{"compound": "Na3LiWO5", "space_group": "P-1", "system": "(100) surface, 10.4 Å film", "method": "r2SCAN+D3(BJ)", "E_vac − E_CBM [eV]": 0.54}
{"compound": "Y3Pt2Ni", "space_group": "P21/m", "system": "Sc substituting for Y (next to 1 Ni and 6 Pt), 1 in 12", "method": "DFT-r2SCAN", "electronic density of states near the Fermi level (within about 0.4 eV) [states/eV per atom]": 0.618}
{"compound": "Ni4YSb2", "space_group": "P4_2/mnm, No. 136", "system": "neutral Sb on the Y site (Sb_Y), 28-site supercell, all Δμ = 0 relative to the elemental phases", "method": "rev-vdW-DF2", "remark": "doubtful: it includes the strain energy of another functional's geometry", "defect formation enthalpy ΔHf [eV]": 4.17}
{"compound": "BiMnCa2O6", "space_group": "C2/m, No. 12", "method": "DFT-PBEsol", "remark": "not the ground state", "enthalpy of formation [eV/atom]": -2.07}
{"compound": "NiEu2BaO5", "space_group": "Immm, No. 71", "method": "DFT-PBEsol", "total magnetic moment per atom [μB/atom]": 1.52}
{"compound": "InGeTe3", "space_group": "P21/m", "system": "(010) surface, 8.5 Å film", "method": "DFT-PBEsol", "theoretical band gap Eg [eV]": 0.00}
{"compound": "Sb2SnTe5", "space_group": "P1, No. 1", "method": "HSE06+D3", "ρ_calc [g cm⁻³]": 5.219, "mean distance to the closest neighbouring atom [Å]": 2.776, "cell parameter a [Å]": 7.012, "b-axis length [Å]": 7.302, "c-axis length [Å]": 7.488, "average distance between Te and its 2 nearest neighbours [Å]": 2.795}
{"compound": "ordered CaCuAs0.5Sb0.5", "space_group": "P-6m2, No. 187", "system": "neutral As self-interstitial (As_i), 24-site supercell, all Δμ = 0 relative to the elemental phases", "method": "r2SCAN+SOC", "defect formation enthalpy ΔHf [eV]": 1.60}
{"compound": "ordered Cd0.8Hg0.2Se", "space_group": "R3m, No. 160", "method": "DFT-PBEsol", "Hill-averaged shear modulus GH [GPa]": 15.03, "VRH-averaged elastic modulus E [GPa]": 41.15, "elastic stiffness coefficient c11 [GPa]": 77.40, "elastic stiffness coefficient c12 [GPa]": 42.25, "elastic stiffness coefficient c13 [GPa]": 37.31, "elastic stiffness coefficient c33 [GPa]": 81.55}
{"compound": "CuAlTe2", "space_group": "I-42d", "system": "Mo substituting for Al, 1 in 8", "method": "DFT-r2SCAN", "total spin moment ms of the cell [μ_B]": 0.999, "maximum local spin moment [μ_B]": 0.873}
{"compound": "Ti3MoNi2", "space_group": "P4/mmm", "method": "EAM (force field)", "remark": "doubtful: it relaxed to a cell whose proportions differ from the given one's by over 8%", "wavenumber of the lowest-lying optical phonon at the Brillouin zone centre (negative if imaginary) [cm⁻¹]": 116.5}
{"compound": "V3P", "space_group": "Pm-3n, No. 223", "method": "r2SCAN+SOC", "electronic density of states near the Fermi level (within about 0.4 eV) [states/eV per atom]": 0.733}
{"compound": "ordered In0.2Ga0.8As0.2Sb0.8", "space_group": "Cm, No. 8", "system": "neutral Ga monovacancy (V_Ga) (next to 1 As and 3 Sb), 30-site supercell, all Δμ = 0 relative to the elemental phases", "method": "PET-OMat-S (machine-learned potential)", "defect formation enthalpy ΔHf [eV]": 2.08}
{"compound": "VO2 (vanadium dioxide)", "space_group": "Cmcm, No. 63", "system": "(100)-oriented surface, film 8.4 angstroms in thickness", "method": "DFT-HSE06", "remark": "doubtful: it includes the strain energy of another functional's geometry", "surface energy per unit area [J/m^2]": 1.36}
{"compound": "PdEuP(11-20) slab", "space_group": "P6_3/mmc, No. 194", "system": "film 6.2 angstroms in thickness", "method": "DFT-r2SCAN", "remark": "doubtful", "electronic density of states near the Fermi level (within about 0.2 eV) [states/eV per atom]": 1.445}
{"compound": "PtSn3S7Te", "space_group": "R3m, No. 160", "system": "neutral Sn monovacancy (V_Sn), 24-site supercell, all Δμ = 0 relative to the elemental phases", "method": "BLYP", "remark": "doubtful: it includes the strain energy of another functional's geometry", "defect formation enthalpy ΔHf [eV]": 1.15}